Calculated properties

Formula  Symmetry  Case  Theory  Remark  ΔE_sub [eV]
ZrTl2S3  P21/m, No. 11  antimony at the zirconium position (SbZr), 1 in every 4 substituted  LDA  doubtful: it includes the strain energy of another functional's geometry  4.58
C11b Cr2Al  I4/mmm  Ge substituting for Al, 1 in 9  r2SCAN  -  0.29
Pd2NiSn4  R-3m  Ga substituting for Sn (7-fold site), 1 in 16  HSE06  -  -0.31
LaYAuZn  F-43m  Cu substituting for Au, 1 in 8  SevenNet-0 (machine-learned potential)  -  1.39